Calculated properties

Q: What does LAK on r²SCAN geometries give for an O atom (neighbours Ga at 1.85 Å (which has 5 O), Zn at 1.97 Å (5 O), Zn at 1.98 Å (5 O); 2.31 Å from the defect) with the most spin in its sphere at interstitial H (charge 0; as H on metal; nearest metals Zn at 1.8 Å, Zn at 1.8 Å, Zn at 2.8 Å, Ga at 3.1 Å and Ga at 3.1 Å) in amorphous InGaZnO4 of low density (5.53 g/cm³) (remark: a learned potential made the glass; the structure isn't a minimum in HSE06; this form is never the stable one in HSE06)?
A: The isotropic ¹⁷O hyperfine coupling is -49.0 MHz, the principal ¹⁷O hyperfine value (smallest in size) is -11.0 MHz, the principal ¹⁷O hyperfine value (middle in size) is -12.0 MHz and the principal ¹⁷O hyperfine value (largest in size) is -123 MHz.

Task: estimate the r2SCAN meta-GGA result for an O atom (neighbours Zn at 2.01 Å (which has 4 O), Zn at 2.07 Å (4 O), In at 2.10 Å (4 O), In at 2.11 Å (5 O); 3.06 Å from the defect) at an O vacancy (charge +1; the missing O was bonded to 1 In and 3 Zn; nearest metals Zn at 1.9 Å, In at 1.9 Å, Zn at 2.3 Å, Zn at 2.5 Å and Zn at 3.5 Å) in amorphous In-Ga-Zn oxide (In:Ga:Zn = 1:1:2) (remark: not checked against measurements; a learned potential made the glass; this form is never the stable one in HSE06).
Answer: isotropic ¹⁷O hyperfine coupling -51.4 MHz, principal ¹⁷O hyperfine value (smallest in size) -37.2 MHz, principal ¹⁷O hyperfine value (middle in size) -37.4 MHz and principal ¹⁷O hyperfine value (largest in size) -79.5 MHz

Task: estimate the LAK on r²SCAN geometries result for an O atom (neighbours Ga at 1.99 Å (which has 4 O), In at 2.10 Å (5 O), In at 2.19 Å (6 O), In at 2.23 Å (6 O); 2.78 Å from the defect) at an O vacancy (charge +1; the missing O was bonded to 2 Ga; nearest metals Ga at 1.9 Å, Ga at 2.4 Å, Zn at 2.7 Å, Ga at 2.9 Å and Zn at 3.0 Å) in amorphous In-Ga-Zn oxide (In:Ga:Zn = 1:4:1) (remark: not checked against measurements; a learned potential made the glass; this form is never the stable one in HSE06).
Answer: isotropic ¹⁷O hyperfine coupling -89.0 MHz, principal ¹⁷O hyperfine value (smallest in size) -78.0 MHz, principal ¹⁷O hyperfine value (middle in size) -78.0 MHz and principal ¹⁷O hyperfine value (largest in size) -110 MHz

Q: What does HSE06 on r²SCAN geometries give for an O atom (neighbours Ga at 1.92 Å (which has 4 O), Ga at 1.92 Å (3 O), Zn at 2.00 Å (4 O), Zn at 2.03 Å (5 O); 2.89 Å from the defect) at an O vacancy (charge +1; the missing O was bonded to 1 In, 1 Ga and 1 Zn; nearest metals Zn at 1.7 Å, Ga at 1.9 Å, In at 2.6 Å, Ga at 3.0 Å and Ga at 3.0 Å) in a-In–Ga–Zn–O with cation ratio In:Ga:Zn = 1:3:2 (remark: not checked against measurements; a learned potential made the glass; this form is never the stable one in HSE06)?
A: The isotropic ¹⁷O hyperfine coupling is -51.0 MHz, the principal ¹⁷O hyperfine value (smallest in size) is -40.7 MHz, the principal ¹⁷O hyperfine value (middle in size) is -41.0 MHz and the principal ¹⁷O hyperfine value (largest in size) is -71.3 MHz.

Task: estimate the LAK on r²SCAN geometries result for an O atom (neighbours Zn at 2.02 Å (which has 4 O), In at 2.10 Å (5 O), In at 2.32 Å (6 O), In at 2.57 Å (7 O); 2.91 Å from the defect) at an O vacancy (charge +1; the missing O was bonded to 2 In and 1 Ga; nearest metals Ga at 1.9 Å, In at 2.2 Å, In at 2.6 Å, In at 3.5 Å and In at 3.7 Å) in a-In–Ga–Zn–O with cation ratio In:Ga:Zn = 3:1:1 (remark: not checked against measurements; a learned potential made the glass; it may ionize in a larger cell; this form is never the stable one in HSE06).
Answer: isotropic ¹⁷O hyperfine coupling -59.1 MHz, principal ¹⁷O hyperfine value (smallest in size) -51.9 MHz, principal ¹⁷O hyperfine value (middle in size) -52.2 MHz and principal ¹⁷O hyperfine value (largest in size) -73.0 MHz

Task: estimate the HSE06 on r²SCAN geometries result for an O atom (neighbours Ga at 1.86 Å (which has 4 O), Ga at 1.86 Å (3 O), Zn at 2.00 Å (4 O); 2.9 Å from the defect) at an O vacancy (charge +1; the missing O was bonded to 2 Ga and 1 Zn; nearest metals Ga at 1.7 Å, Ga at 1.9 Å, Zn at 2.6 Å, Zn at 2.8 Å and Ga at 3.3 Å) in amorphous Ga-Zn-O with Ga:Zn = 1:1 (remark: not checked against measurements; a learned potential made the glass; it may ionize in a larger cell; this form is never the stable one in HSE06).
Answer: isotropic ¹⁷O hyperfine coupling -82.0 MHz, principal ¹⁷O hyperfine value (smallest in size) -67.0 MHz, principal ¹⁷O hyperfine value (middle in size) -68.0 MHz and principal ¹⁷O hyperfine value (largest in size) -112 MHz

Task: estimate the r2SCAN meta-GGA result for an O atom (neighbours Zn at 2.12 Å (which has 5 O), In at 2.14 Å (6 O), In at 2.23 Å (4 O), In at 2.25 Å (6 O); 3.32 Å from the defect) at an O vacancy (charge +1; the missing O was bonded to 2 In, 1 Ga and 1 Zn; nearest metals In at 1.7 Å, In at 1.9 Å, Ga at 2.2 Å, Zn at 3.0 Å and Ga at 3.4 Å) in a-In–Ga–Zn–O with cation ratio In:Ga:Zn = 3:1:2 (remark: not checked against measurements; a learned potential made the glass; it may ionize in a larger cell; this form is never the stable one in HSE06).
Answer: isotropic ¹⁷O hyperfine coupling -40.4 MHz, principal ¹⁷O hyperfine value (smallest in size) -31.7 MHz, principal ¹⁷O hyperfine value (middle in size) -32.0 MHz and principal ¹⁷O hyperfine value (largest in size) -57.7 MHz

Task: estimate the r2SCAN meta-GGA result for an O atom (neighbours Zn at 1.94 Å (which has 4 O), In at 2.14 Å (6 O), In at 2.23 Å (6 O), In at 2.38 Å (4 O); 2.79 Å from the defect) at an O vacancy (charge +1; the missing O was bonded to 3 In; nearest metals In at 1.8 Å, In at 2.3 Å, In at 3.4 Å, In at 3.6 Å and In at 3.7 Å) in amorphous In-Zn-O with In:Zn = 2:1 (remark: not checked against measurements; a learned potential made the glass; it may ionize in a larger cell; this form is never the stable one in HSE06).
Answer: isotropic ¹⁷O hyperfine coupling -60.8 MHz, principal ¹⁷O hyperfine value (smallest in size) -52.0 MHz, principal ¹⁷O hyperfine value (middle in size) -52.1 MHz and principal ¹⁷O hyperfine value (largest in size) -78.1 MHz

Task: estimate the HSE06 on r²SCAN geometries result for an O atom (neighbours Ga at 1.79 Å (which has 3 O), Zn at 1.91 Å (4 O), Zn at 2.07 Å (4 O); 1.72 Å from the defect) at an O vacancy holding one H (charge 0; as H on metal; the missing O was bonded to 2 Ga and 1 Zn; nearest metals Zn at 1.6 Å, Ga at 1.9 Å, Ga at 2.2 Å, Zn at 3.3 Å and Zn at 3.6 Å) in amorphous Ga-Zn oxide (Ga:Zn = 2:1) (remark: not checked against measurements; a learned potential made the glass; this form is never the stable one in HSE06).
Answer: isotropic ¹⁷O hyperfine coupling -26.0 MHz, principal ¹⁷O hyperfine value (smallest in size) -7.0 MHz, principal ¹⁷O hyperfine value (middle in size) -7.4 MHz and principal ¹⁷O hyperfine value (largest in size) -63.6 MHz

Task: estimate the LAK on r²SCAN geometries result for an O atom (neighbours Ga at 1.90 Å (which has 4 O), Zn at 2.03 Å (4 O), Ga at 2.03 Å (5 O), In at 2.19 Å (5 O); 2.37 Å from the defect) at an O vacancy (charge +1; the missing O was bonded to 1 In and 2 Ga; nearest metals Ga at 1.8 Å, In at 2.1 Å, Ga at 2.6 Å, Ga at 3.4 Å and Ga at 3.7 Å) in a-In–Ga–Zn–O with cation ratio In:Ga:Zn = 2:3:1 (remark: not checked against measurements; a learned potential made the glass; this form is never the stable one in HSE06).
Answer: isotropic ¹⁷O hyperfine coupling -87.0 MHz, principal ¹⁷O hyperfine value (smallest in size) -79.0 MHz, principal ¹⁷O hyperfine value (middle in size) -79.0 MHz and principal ¹⁷O hyperfine value (largest in size) -102 MHz

Q: What does HSE06 on r²SCAN geometries give for an O atom (neighbours Ga at 1.86 Å (which has 3 O), Ga at 1.97 Å (5 O), In at 2.13 Å (5 O); 2.78 Å from the defect) at an O vacancy (charge +1; the missing O was bonded to 2 Ga and 1 Zn; nearest metals Zn at 1.8 Å, Ga at 1.8 Å, Ga at 2.9 Å, Ga at 3.2 Å and Ga at 3.2 Å) in amorphous In-Ga-Zn oxide (In:Ga:Zn = 1:2:1) (remark: not checked against measurements; a learned potential made the glass; this form is never the stable one in HSE06)?
A: The isotropic ¹⁷O hyperfine coupling is -34.8 MHz, the principal ¹⁷O hyperfine value (smallest in size) is -26.3 MHz, the principal ¹⁷O hyperfine value (middle in size) is -26.7 MHz and the principal ¹⁷O hyperfine value (largest in size) is -51.4 MHz.

Q: What does LAK on r²SCAN geometries give for an O atom (neighbours Ga at 1.83 Å (which has 4 O), Ga at 1.87 Å (5 O), Ga at 2.21 Å (5 O); 2.31 Å from the defect) at interstitial H (charge 0; as unbonded H; nearest metals Ga at 2.4 Å, Ga at 2.4 Å, Ga at 2.5 Å, Ga at 2.7 Å and Ga at 3.0 Å) in amorphous-phase Ga2O3 (remark: a learned potential made the glass; this form is never the stable one in HSE06)?
A: The isotropic ¹⁷O hyperfine coupling is -36.0 MHz, the principal ¹⁷O hyperfine value (smallest in size) is -23.7 MHz, the principal ¹⁷O hyperfine value (middle in size) is -24.3 MHz and the principal ¹⁷O hyperfine value (largest in size) is -60.0 MHz.